DFT results

compound; space group; system; functional; remark; net spin on the atom (in its Voronoi cell) [electrons]
monoclinic HfO₂; P2₁/c; lutetium-for-hafnium substitution, charge 0, spin 1/2, about C1 symmetry, nucleus: Hf with 7 O at 2.04 to 2.20 Å, 2.11 Å from the atom with the most spin; r2SCAN on HSE06 geometries; a lower, rearranged state exists; -0.015